Computed values

HSE06 predicts that BiBrClO$_4$SbSr$_2$ (Pm) (P = 4 GPa) has a first-shell Cl bond distance (max.) of 3.048 Å and a volume change of -8.472 %. r2SCAN+D3(BJ) predicts that C12H12Br2Cl2AuN2 (P-1, no. 2) (uniaxial strain ε = +2.4% along [100]) has a first-shell Cl bond distance (max.) of 1.720 Å. HSE06+D3 predicts that C$_6$H$_{16}$Al$_2$Cl$_4$N$_2$ (P$\bar{1}$) ([010] axis strained uniaxially by +1%) has a first-shell Cl bond distance (max.) of 2.115 Å. r2SCAN+D3(BJ) predicts that Ag2SnCl6 (R-3) (-3% biaxial strain in the (0001) plane) (remark: doubtful) has a first-shell Cl bond distance (max.) of 2.964 Å. HSE06+D3 gives C16H4Cl4N4 (P-1) (at 0.5 GPa) a first-shell Cl bond distance (max.) of 1.704 Å and a volume change of -4.393 %. HSE06+D3 predicts that BClBrI (P21/m) (+0.5% biaxial strain in the (010) plane) has a first-shell Cl bond distance (max.) of 1.728 Å. HSE06+D3 gives C$_4$H$_5$ClN$_2$O$_4$ (P2$_1$/c) (P = 1.5 GPa) a first-shell Cl bond distance (max.) of 1.437 Å and a volume change of -6.699 %. HSE06+D3 gives C$_6$H$_{10}$Cl$_4$N$_4$Pt (P$\bar{1}$) (P = 1 GPa) a first-shell Cl bond distance (max.) of 2.298 Å and a volume change of -6.604 %.